First-principles data

MnGaAlTe3Se (P2) / HSE06 / calculated minimum direct band gap: 2.12 eV
Ni2MoO5 (I41/amd) / r2SCAN / largest atom-resolved magnetic moment: 1.55 Bohr magnetons / net magnetization: 0.00 T / magnetic energy difference ΔE = E_other − EFM (lowest-energy other order): -53 meV per magnetic atom